First-principles data

Q: What does PET-OMat-S (machine-learned potential) give for Heusler TiRu2Ga (Fm-3m)?
A: The polycrystalline longitudinal sound velocity is 5.824 km s⁻¹, the v_t (polycrystal) is 2.974 km s⁻¹ and the θ_D from elastic constants is 409.5 K.

Q: What does PBEsol give for Co3Pd4Ni (Pmm2)?
A: The polycrystalline longitudinal sound velocity is 5.293 km s⁻¹, the v_t (polycrystal) is 2.519 km s⁻¹ and the θ_D from elastic constants is 361.6 K.

Task: estimate the r2SCAN result for FeSn2 (Fddd).
Answer: polycrystalline longitudinal sound velocity 4.008 km s⁻¹, v_t (polycrystal) 2.216 km s⁻¹ and θ_D from elastic constants 272.2 K

Experimentally, AgLa (Pm-3m) has a Debye temperature of 125 K (cubic, calorimetric).
Task: estimate the PET-MAD-S 1.6 (machine-learned potential) result for CsCl-type AgLa.
Answer: polycrystalline longitudinal sound velocity 2.885 km s⁻¹, v_t (polycrystal) 1.054 km s⁻¹ and θ_D from elastic constants 118.2 K

Task: estimate the LDA result for PbO (Fm-3m) (on the lattice of BaO).
Answer: polycrystalline longitudinal sound velocity 2.861 km s⁻¹, v_t (polycrystal) 1.645 km s⁻¹ and θ_D from elastic constants 199.6 K

Task: estimate the EAM (force field) result for CoAg3 (Pm-3m).
Answer: polycrystalline longitudinal sound velocity 4.304 km s⁻¹, v_t (polycrystal) 2.141 km s⁻¹ and θ_D from elastic constants 286.1 K

Q: What does MACE-MPA-0 (machine-learned potential) give for cubic Laves phase TaCo2?
A: The polycrystalline longitudinal sound velocity is 5.162 km s⁻¹, the v_t (polycrystal) is 2.458 km s⁻¹ and the θ_D from elastic constants is 352.4 K.

Task: estimate the HSE06 result for Co3GaC (Pm-3m).
Answer: polycrystalline longitudinal sound velocity 6.913 km s⁻¹, v_t (polycrystal) 3.580 km s⁻¹ and θ_D from elastic constants 555.6 K

Task: estimate the PET-MAD-S 1.6 (machine-learned potential) result for Sn2GeSi5 (P1).
Answer: polycrystalline longitudinal sound velocity 5.566 km s⁻¹, v_t (polycrystal) 3.146 km s⁻¹ and θ_D from elastic constants 361.5 K

Q: What does PET-OMat-S (machine-learned potential) give for FeIr3 (Pm-3m) (remark: not the ground state)?
A: The polycrystalline longitudinal sound velocity is 4.388 km s⁻¹, the v_t (polycrystal) is 2.912 km s⁻¹ and the θ_D from elastic constants is 394.2 K.

Task: estimate the PBEsol result for orthorhombic W2IrRh3Al2 (Cmmm).
Answer: polycrystalline longitudinal sound velocity 5.913 km s⁻¹, v_t (polycrystal) 3.385 km s⁻¹ and θ_D from elastic constants 466.6 K

Q: What does PBEsol give for cubic CrMn2Ni (Fm-3m) (remark: doubtful: the cell is unstable against strain in DFT)?
A: The polycrystalline longitudinal sound velocity is 5.523 km s⁻¹, the v_t (polycrystal) is 2.553 km s⁻¹ and the θ_D from elastic constants is 382.0 K.